At the PET-MAD-S 1.6+D3(BJ) (machine-learned potential) level, rhombohedral C5P4 in R3c shows a Hill-averaged shear modulus GH of 3.85 GPa, an E_VRH of 8.99 GPa, an elastic tensor component C11 of 11.17 GPa, an elastic tensor component C12 of 2.81 GPa, an elastic tensor component C13 of 1.75 GPa and an elastic tensor component C33 of 6.91 GPa.
At the PET-OMat-S (machine-learned potential) level, cubic Ni3Ag in Pm-3m shows a Hill-averaged shear modulus GH of 66.87 GPa, an E_VRH of 176.8 GPa, an elastic tensor component C11 of 217.2 GPa, an elastic tensor component C12 of 140.3 GPa, an elastic tensor component C44 of 96.80 GPa and a νH of 0.322.
According to SevenNet-l3i5 (machine-learned potential), monoclinic Mn7Ni3 in C2/m (remark: not the ground state) has a Hill-averaged shear modulus GH of 78.50 GPa, an E_VRH of 196.8 GPa, a νH of 0.253, a longitudinal sound speed in the polycrystalline material of 5.276 km/s, a transverse acoustic velocity vT in polycrystalline form of 3.033 km/s and an elastic-constant Debye temperature TD of 452.2 K.
According to MACE-MPA-0 (machine-learned potential), monoclinic ordered Zr0.5Hf0.5S1.75Se0.25 in Cm has a Hill-averaged shear modulus GH of 23.67 GPa, an E_VRH of 58.57 GPa, a νH of 0.237, a longitudinal sound speed in the polycrystalline material of 3.773 km/s, a transverse acoustic velocity vT in polycrystalline form of 2.214 km/s and an elastic-constant Debye temperature TD of 252.8 K.
At the MACE-MPA-0 (machine-learned potential) level, monoclinic TiCo5 in Cm shows a Hill-averaged shear modulus GH of 62.18 GPa, an E_VRH of 167.3 GPa, a νH of 0.346, a longitudinal sound speed in the polycrystalline material of 5.676 km/s, a transverse acoustic velocity vT in polycrystalline form of 2.757 km/s and an elastic-constant Debye temperature TD of 407.6 K.
At the PET-OMat-S (machine-learned potential) level, TiFe4Zn in F-43m shows a Hill-averaged shear modulus GH of 90.57 GPa, an E_VRH of 224.9 GPa, an elastic tensor component C11 of 243.9 GPa, an elastic tensor component C12 of 95.67 GPa, an elastic tensor component C44 of 103.6 GPa and a νH of 0.242.
According to PET-OMAD-S (machine-learned potential), triclinic Cu4P3Te4 in P-1 has a Hill-averaged shear modulus GH of 23.22 GPa, an E_VRH of 58.44 GPa, a νH of 0.258, a longitudinal sound speed in the polycrystalline material of 3.458 km/s, a transverse acoustic velocity vT in polycrystalline form of 1.974 km/s and an elastic-constant Debye temperature TD of 234.1 K.
At the PET-MAD-S 1.6 (machine-learned potential) level, trigonal Hf2Au4Cd3 in P-3m1 shows a Hill-averaged shear modulus GH of 27.06 GPa, an E_VRH of 75.05 GPa, an elastic tensor component C11 of 175.8 GPa, an elastic tensor component C12 of 91.54 GPa, an elastic tensor component C13 of 80.76 GPa and an elastic tensor component C33 of 144.4 GPa.
According to PET-OMat-S (machine-learned potential), CaEuMg4Cu4 in P-1 has a Hill-averaged shear modulus GH of 18.19 GPa, an E_VRH of 47.71 GPa, a νH of 0.311, a longitudinal sound speed in the polycrystalline material of 3.999 km/s, a transverse acoustic velocity vT in polycrystalline form of 2.094 km/s and an elastic-constant Debye temperature TD of 249.8 K.
According to MACE-MPA-0 (machine-learned potential), hexagonal Sc3CoGa3Ge2 in P-62m has a Hill-averaged shear modulus GH of 53.31 GPa, an E_VRH of 135.6 GPa, an elastic tensor component C11 of 149.9 GPa, an elastic tensor component C12 of 68.34 GPa, an elastic tensor component C13 of 72.02 GPa and an elastic tensor component C33 of 169.7 GPa.
According to PET-OMat-S (machine-learned potential), Ti4CrMoFe2 in P4/mmm has a Hill-averaged shear modulus GH of 65.78 GPa, an E_VRH of 172.7 GPa, an elastic tensor component C11 of 233.3 GPa, an elastic tensor component C12 of 128.9 GPa, an elastic tensor component C13 of 97.25 GPa and an elastic tensor component C33 of 267.6 GPa.
According to PET-OMat-S (machine-learned potential), V2CoNi2Si4 in P3m1 has a Hill-averaged shear modulus GH of 48.64 GPa, an E_VRH of 132.2 GPa, an elastic tensor component C11 of 212.2 GPa, an elastic tensor component C12 of 132.6 GPa, an elastic tensor component C13 of 128.3 GPa and an elastic tensor component C33 of 202.1 GPa.